monoclinic BaCuAuF6 in C2
functional: r2SCAN
lowest optical phonon at the zone centre (negative if imaginary): 59.06 cm⁻¹

scheelite CaWO4, -1% strain applied along the [001] axis
functional: r2SCAN+D3(BJ)
mean electronic relative permittivity: 3.623
long-wavelength refractive index (mean over directions): 1.903
birefringence (extraordinary less ordinary index): 0.010
experiment: unstrained CaWO4 (scheelite, I41/a): electronic permittivity 3.65 (in the basal plane), refractive index 1.918 (at 589 nm), size of the birefringence 0.017 (single crystal, natural gem mineral)

tetragonal ZrVSn in P4/nmm
functional: HSE06
remark: doubtful: it includes the strain energy of another functional's geometry
formation energy: -0.4 eV/atom

tetragonal W3TiSi8 in P4/mmm
functional: PBEsol
bulk modulus: 208 GPa

orthorhombic CdHg4Se5 in Imm2
functional: r2SCAN
remark: without LO-TO splitting
highest zone-center phonon frequency: 181 cm-1

tetragonal GaAl4N5 in I4/m
functional: SevenNet-l3i5 (machine-learned potential)
shear modulus (Hill average): 156.0 GPa
Young's modulus (Hill average): 388.9 GPa
elastic constant C11: 416.9 GPa
elastic constant C12: 143.7 GPa
elastic constant C13: 203.6 GPa
elastic constant C33: 367.9 GPa

tetragonal Cs2CaCl4 in I4/mmm
functional: PBEsol
volume: 35 Å³/atom

tetragonal RbAgC2 in P4/mmm
functional: PBE0
volume: 27 Å³/atom

triclinic Li6Cl2I3Br in P1
functional: r2SCAN
hole mass (harmonic mean over directions): 1.182 m_e
highest zone-centre vibration of the computed cell: 366.3 cm⁻¹
energy of mixing from Li3ClI2 and Li3ClBr2 in the Imm2 structure: 3.374 meV/atom

tetragonal MgCd2HgS4 in I-42m, (001) biaxial strain, ε = -0.5%
functional: r2SCAN
strain normal to the (001) plane: 0.725 %

trigonal V6N2O in P-31m
functional: PBEsol
formation energy: -1.1 eV/atom

orthorhombic Ga2Al2P3As in Pmm2
functional: PBEsol
formation energy: -0.4 eV/atom

trigonal Hf2Ru in P-3m1
functional: PET-MAD-S 1.6 (machine-learned potential)
remark: without LO-TO splitting
highest zone-center phonon frequency: 183 cm-1

W2NbVTe8 in Imm2
functional: rVV10
density of states within about 0.4 eV of the Fermi level: 0.387 states/eV per atom
spin polarisation near the Fermi level: -7.31 %
largest spin moment on one atom: 1.232 μB
energy of mixing from WVTe4 and WNbTe4 in the P-6m2 structure: 2.791 meV/atom

hexagonal Ti6InSb2 in P-62m
functional: vdW-DF-C09
theoretical band gap: 0.0 eV

trigonal InAl3Bi4 in P3m1, fixed InAl3Sb4 cell
functional: HSE06
theoretical band gap: 0.2 eV